a 3-atom Pt cluster on bare RuO2(110) (lowest form found, unreacted with the surface) was studied in PBEsol (remark: the same calculation in r2SCAN+rVV10 missed its lab check; includes a change of the slab's own moment; the slab's magnetism may be an artefact), where its energy to detach one atom as an isolated adatom equals 1.36 eV.

Within r²SCAN+rVV10, a supported niobium cluster of 4 atoms on uncovered CoSi2(111) (Si-Co-Si trilayer-terminated) (minimum-energy configuration found, non-reacted with the surface) (remark: this method missed its lab check; a much lower form counts as reacted only by a slightly stretched bond; rests on an intact structure that is metastable against reacting with the surface; the flat form isn't level) is found to have an energy to detach one atom as an isolated adatom of -1.54 eV.

Cu_5 on unpassivated Ge(100) p(2×2) (buckled-dimer reconstruction) (minimum-energy configuration found, non-reacted with the surface) was studied in r²SCAN+rVV10 (remark: this method missed its lab check; an atom lies within the surface; may include a change of the surface itself; includes the cost of raising sunken adatoms to the surface; includes a change of depth between the clusters; rests on an intact structure that is metastable against reacting with the surface), where its energy to detach one atom as an isolated adatom equals 0.02 eV.

Within r²SCAN+rVV10, Nb_5 cluster on the clean ZrN(100) surface (minimum-energy configuration found, non-reacted with the surface) (remark: this method missed its lab check; the program warned about an electronic state) is found to have an energy to detach one atom as an isolated adatom of 1.25 eV.

Au 5-atom cluster supported on TiN(111) with a complete F layer occupying the next layer of N sites (minimum-energy configuration found, non-reacted with the surface) was studied in RPBE (remark: the same calculation in r2SCAN+rVV10 missed its lab check; the intact adatom is only metastable; a larger cell may hold a lower, longer shape; rests on an intact structure that is metastable against reacting with the surface; the program warned about an electronic state; a cluster changed between flat and heaped in this method; the heaped form may be barely stable, or a saddle; an idealized termination), where its energy to detach one atom as an isolated adatom equals 1.83 eV.

a cluster of 4 Mn atoms on a MoSe2 monolayer (minimum-energy configuration found, non-reacted with the surface) was studied in r²SCAN+rVV10 (remark: this method missed its lab check; rests on an intact structure that is metastable against reacting with the surface), where its energy to detach one atom as an isolated adatom equals 1.11 eV and its energy to split into adsorbed clusters of 2 and 2 atoms equals 1.64 eV.

Within r²SCAN+rVV10, a 3-atom Nb cluster on bare GaN(10-10) (lowest form found, unreacted with the surface) (remark: this method missed its lab check; the intact adatom is only metastable; rests on an intact structure that is metastable against reacting with the surface; the flat form isn't level) is found to have an energy to detach one atom as an isolated adatom of 1.03 eV.